formula & system & theory & remark & result \\
\hline
amorphous In-Ga-Zn oxide (In:Ga:Zn = 4:2:3) & nearest metal to an H on metal at interstitial H (charge -1) & LAK on r²SCAN geometries & such values missed their lab check; a learned potential made the glass; some sites include a lasting rearrangement of the glass; most sites probably have a lower form & ⁶⁷Zn nuclear quadrupole coupling constant C_Q (mean absolute value, 7 sites with Zn in that position) 21.6 MHz; smallest absolute ⁶⁷Zn NQCC (C_Q) of 7 sites with Zn in that position 9.5 MHz; greatest magnitude of C_Q = e²qQ/h for ⁶⁷Zn among 7 sites where the species is Zn 34.0 MHz; variability (1 SD) in the magnitude of the ⁶⁷Zn QCC (C_Q) across 7 Zn-occupied sites 7.4 MHz; size of the quadrupole coupling C_Q of ⁶⁷Zn (mean over the 4 sites where it's bonded to 3 O and 1 H) 25.2 MHz; size of the quadrupole coupling C_Q of ⁶⁷Zn (mean over the 3 sites where it's bonded to 4 O and 1 H) 16.9 MHz \\
a-GaZnO (Ga:Zn = 1:1) & metal with a share of the trapped electrons at interstitial H (charge -1; with two electrons trapped on metals) & HSE06 on r²SCAN geometries & such values missed their lab check; a learned potential made the glass; some sites may ionize in a larger cell; most sites include a lasting rearrangement of the glass; most sites are probably less stable than at charge +1 & ⁶⁷Zn nuclear quadrupole coupling constant C_Q (mean absolute value, 10 sites with Zn in that position) 22.7 MHz; smallest absolute ⁶⁷Zn NQCC (C_Q) of 10 sites with Zn in that position 13.5 MHz; greatest magnitude of C_Q = e²qQ/h for ⁶⁷Zn among 10 sites where the species is Zn 40.9 MHz; variability (1 SD) in the magnitude of the ⁶⁷Zn QCC (C_Q) across 10 Zn-occupied sites 8.7 MHz; ⁷¹Ga QCC magnitude (C_Q), avg. of 6 sites where the metal is Ga 26.6 MHz; minimum absolute ⁷¹Ga quadrupolar coupling constant C_Q among 6 sites where that atom is Ga 20.5 MHz \\
a-GaZnO (Ga:Zn = 1:5) & metal atom (of those within 4 Å) whose 1s level changes most at an O vacancy (charge +2) & r2SCAN & such values missed their lab check; a learned potential made the glass; some sites include a lasting rearrangement of the glass & ⁶⁷Zn nuclear quadrupole coupling constant C_Q (mean absolute value, 7 sites with Zn in that position) 49.2 MHz; smallest absolute ⁶⁷Zn NQCC (C_Q) of 7 sites with Zn in that position 28.4 MHz; greatest magnitude of C_Q = e²qQ/h for ⁶⁷Zn among 7 sites where the species is Zn 57.4 MHz; variability (1 SD) in the magnitude of the ⁶⁷Zn QCC (C_Q) across 7 Zn-occupied sites 9.5 MHz \\
amorphous InGaZnO_x (In/Ga/Zn molar ratio 1/1/2) & nearest metal to an H on metal at an O vacancy holding two H (charge +2) & LAK on r²SCAN geometries & such values missed their lab check; a learned potential made the glass; some sites include a lasting rearrangement of the glass & ⁶⁷Zn nuclear quadrupole coupling constant C_Q (mean absolute value, 4 sites with Zn in that position) 27.5 MHz; smallest absolute ⁶⁷Zn NQCC (C_Q) of 4 sites with Zn in that position 19.4 MHz; greatest magnitude of C_Q = e²qQ/h for ⁶⁷Zn among 4 sites where the species is Zn 38.3 MHz; variability (1 SD) in the magnitude of the ⁶⁷Zn QCC (C_Q) across 4 Zn-occupied sites 8.0 MHz \\
amorphous In-Ga-Zn oxide (In:Ga:Zn = 2:1:2) & metal atom (of those within 4 Å) whose 1s level changes most at interstitial H (charge +1) & LAK on r²SCAN geometries & such values missed their lab check; a learned potential made the glass; some sites aren't minima in HSE06; some sites include a lasting rearrangement of the glass & ⁶⁷Zn nuclear quadrupole coupling constant C_Q (mean absolute value, 7 sites with Zn in that position) 21.6 MHz; smallest absolute ⁶⁷Zn NQCC (C_Q) of 7 sites with Zn in that position 12.0 MHz; greatest magnitude of C_Q = e²qQ/h for ⁶⁷Zn among 7 sites where the species is Zn 27.9 MHz; variability (1 SD) in the magnitude of the ⁶⁷Zn QCC (C_Q) across 7 Zn-occupied sites 6.4 MHz \\
a-InGaZnO$_{4}$ cooled at a rate of 270 × 10¹² K/s & nearest metal to an H on metal at an O vacancy holding one H (charge +1) & HSE06 on r²SCAN geometries & such values missed their lab check; a learned potential made the glass; some sites include a lasting rearrangement of the glass & ⁶⁷Zn nuclear quadrupole coupling constant C_Q (mean absolute value, 8 sites with Zn in that position) 16.2 MHz; smallest absolute ⁶⁷Zn NQCC (C_Q) of 8 sites with Zn in that position 11.0 MHz; greatest magnitude of C_Q = e²qQ/h for ⁶⁷Zn among 8 sites where the species is Zn 26.5 MHz; variability (1 SD) in the magnitude of the ⁶⁷Zn QCC (C_Q) across 8 Zn-occupied sites 5.3 MHz; ⁷¹Ga QCC magnitude (C_Q), avg. of 14 sites where the metal is Ga 17.3 MHz; minimum absolute ⁷¹Ga quadrupolar coupling constant C_Q among 14 sites where that atom is Ga 4.8 MHz \\
amorphous InGaZnO_x (In/Ga/Zn molar ratio 5/1/3) & metal atom (of those within 4 Å) whose 1s level changes most at interstitial H (charge +1) & HSE06 on r²SCAN geometries & such values missed their lab check; a learned potential made the glass; some sites aren't minima in HSE06; some sites include a lasting rearrangement of the glass & ⁶⁷Zn nuclear quadrupole coupling constant C_Q (mean absolute value, 6 sites with Zn in that position) 26.3 MHz; smallest absolute ⁶⁷Zn NQCC (C_Q) of 6 sites with Zn in that position 17.4 MHz; greatest magnitude of C_Q = e²qQ/h for ⁶⁷Zn among 6 sites where the species is Zn 46.4 MHz; variability (1 SD) in the magnitude of the ⁶⁷Zn QCC (C_Q) across 6 Zn-occupied sites 12.5 MHz \\
amorphous In-Ga-Zn oxide (In:Ga:Zn = 1:1:4) & metal with a share of the trapped electrons at interstitial H (charge -1; with two electrons trapped on metals) & HSE06 on r²SCAN geometries & such values missed their lab check; a learned potential made the glass; most sites may ionize in a larger cell; some sites include a lasting rearrangement of the glass; most sites are probably less stable than at charge +1 & ⁶⁷Zn nuclear quadrupole coupling constant C_Q (mean absolute value, 9 sites with Zn in that position) 19.9 MHz; smallest absolute ⁶⁷Zn NQCC (C_Q) of 9 sites with Zn in that position 12.3 MHz; greatest magnitude of C_Q = e²qQ/h for ⁶⁷Zn among 9 sites where the species is Zn 31.9 MHz; variability (1 SD) in the magnitude of the ⁶⁷Zn QCC (C_Q) across 9 Zn-occupied sites 7.0 MHz \\
amorphous In-Zn oxide (In:Zn = 1:1) & nearest metal to an H on metal at interstitial H (charge -1) & HSE06 on r²SCAN geometries & such values missed their lab check; a learned potential made the glass; some sites may ionize in a larger cell; some sites include a lasting rearrangement of the glass; most sites probably have a lower form & ⁶⁷Zn nuclear quadrupole coupling constant C_Q (mean absolute value, 10 sites with Zn in that position) 19.3 MHz; smallest absolute ⁶⁷Zn NQCC (C_Q) of 10 sites with Zn in that position 8.8 MHz; greatest magnitude of C_Q = e²qQ/h for ⁶⁷Zn among 10 sites where the species is Zn 35.3 MHz; variability (1 SD) in the magnitude of the ⁶⁷Zn QCC (C_Q) across 10 Zn-occupied sites 7.0 MHz; size of the quadrupole coupling C_Q of ⁶⁷Zn (mean over the 7 sites where it's bonded to 3 O and 1 H) 19.9 MHz; size of the quadrupole coupling C_Q of ⁶⁷Zn (mean over the 3 sites where it's bonded to 4 O and 1 H) 17.7 MHz \\
a-InZnO (In:Zn = 1:5) & metal atom (of those within 4 Å) whose 1s level changes most at an O vacancy (charge +2) & HSE06 on r²SCAN geometries & such values missed their lab check; a learned potential made the glass; some sites include a lasting rearrangement of the glass & ⁶⁷Zn nuclear quadrupole coupling constant C_Q (mean absolute value, 7 sites with Zn in that position) 41.2 MHz; smallest absolute ⁶⁷Zn NQCC (C_Q) of 7 sites with Zn in that position 12.3 MHz; greatest magnitude of C_Q = e²qQ/h for ⁶⁷Zn among 7 sites where the species is Zn 59.4 MHz; variability (1 SD) in the magnitude of the ⁶⁷Zn QCC (C_Q) across 7 Zn-occupied sites 19.7 MHz \\
amorphous InGaZnO_x (In/Ga/Zn molar ratio 3/1/1) & nearest metal to an H on metal at an O vacancy holding two H (charge 0) & LAK on r²SCAN geometries & such values missed their lab check; a learned potential made the glass & ⁶⁷Zn nuclear quadrupole coupling constant C_Q (mean absolute value, 4 sites with Zn in that position) 17.8 MHz; smallest absolute ⁶⁷Zn NQCC (C_Q) of 4 sites with Zn in that position 14.6 MHz; greatest magnitude of C_Q = e²qQ/h for ⁶⁷Zn among 4 sites where the species is Zn 21.6 MHz; variability (1 SD) in the magnitude of the ⁶⁷Zn QCC (C_Q) across 4 Zn-occupied sites 3.2 MHz \\
amorphous In-Zn oxide (In:Zn = 1:2) & nearest metal to an H on metal at an O vacancy holding one H (charge +1) & HSE06 on r²SCAN geometries & such values missed their lab check; a learned potential made the glass; some sites include a lasting rearrangement of the glass & ⁶⁷Zn nuclear quadrupole coupling constant C_Q (mean absolute value, 5 sites with Zn in that position) 22.3 MHz; smallest absolute ⁶⁷Zn NQCC (C_Q) of 5 sites with Zn in that position 18.0 MHz; greatest magnitude of C_Q = e²qQ/h for ⁶⁷Zn among 5 sites where the species is Zn 27.9 MHz; variability (1 SD) in the magnitude of the ⁶⁷Zn QCC (C_Q) across 5 Zn-occupied sites 4.5 MHz \\
a-InZnO (In:Zn = 1:3) & metal with a share of the trapped electrons at interstitial H (charge -1; with two electrons trapped on metals) & LAK on r²SCAN geometries & such values missed their lab check; a learned potential made the glass; most sites may ionize in a larger cell; some sites include a lasting rearrangement of the glass; most sites are probably less stable than at charge +1 & ⁶⁷Zn nuclear quadrupole coupling constant C_Q (mean absolute value, 9 sites with Zn in that position) 20.0 MHz; smallest absolute ⁶⁷Zn NQCC (C_Q) of 9 sites with Zn in that position 11.4 MHz; greatest magnitude of C_Q = e²qQ/h for ⁶⁷Zn among 9 sites where the species is Zn 34.7 MHz; variability (1 SD) in the magnitude of the ⁶⁷Zn QCC (C_Q) across 9 Zn-occupied sites 7.9 MHz \\